With r²SCAN+U, we obtain for tetragonal CaMnO₂ (P4₂/mmc, tetragonal) a net spin moment of 0.0 μB/atom.

Calculations on rhombohedral K₂Sr(SO₄)₂ (R-3m, rhombohedral) with r2SCAN yield an enthalpy of formation of -2.2 eV atom⁻¹.

With r2SCAN, we obtain for Mg7Ag (P-6m2) an enthalpy of formation of 0.0 eV atom⁻¹.

Experiment gives Na4CoO4 (triclinic, P-1) a density of 2.87 g/cm³ (directly measured, not X-ray density). With r2SCAN, we obtain for orthorhombic Na₄CoO₄ (Cmcm, orthorhombic) a ρ of 2.90 g cm⁻³, an energy above the lowest-energy combination of other phases of 76 meV per atom and an energy of cohesion of 3.71 eV atom⁻¹.

Calculations on hexagonal HfAl₂ (P6/mmm, hexagonal) with r2SCAN yield a net spin moment of 0.0 μB/atom.

With constrained RPA (on r²SCAN's bands without spin), we obtain for monoclinic Tl₃CrO₄ (P2₁, monoclinic) (bands: r2scan) a cRPA Hubbard U for the frontier d bands of 2.6 eV, a JH (cRPA, frontier d bands) of 0.33 eV, a correlation strength U/W of the frontier d bands from constrained RPA of 5.98 and an ion-to-ion electron-transfer cost over the orbitals' spread due to hopping of 3.96.

Calculations on orthorhombic Sr₄N₂Cl₅ (Immm, orthorhombic) with r²SCAN+rVV10 yield a net spin moment of 0.0 μB/atom.

Calculations on hexagonal Sc₂Fe₃Al (P6₃/mmc, hexagonal) with r2SCAN yield a ρ of 5.15 g cm⁻³, an energy above the lowest-energy combination of other phases of 10 meV per atom, an energy of cohesion of 4.53 eV atom⁻¹ and a density of states at the Fermi energy of 0.67 per eV per atom.

With r²SCAN+rVV10, we obtain for layered double perovskite Cs₄Bi₂CdCl₁₂ an enthalpy of formation of -1.8 eV atom⁻¹.

With HSE06, we obtain for cubic Li₃SbS₄ (P-43m, cubic) a calculated lowest direct bandgap of 4.00 eV, a ρ of 1.94 g cm⁻³ and an energy above the lowest-energy combination of other phases of 79 meV per atom.

Calculations on orthorhombic Ca₂InF₇ (Aem2, orthorhombic) (metal: Ca) with r2SCAN yield a lower limit of the electrochemical stability window vs. Ca of 2.64 V, a first-step Ca uptake capacity of 82 mAh/g, an upper limit of the electrochemical stability window vs. Ca of 6.37 V and a Qox (first step, Ca extraction) of 327 mAh/g.

With r2SCAN, we obtain for cubic Ni₅Fe₄S₈ (F-43m, cubic) a K0 of 77 GPa.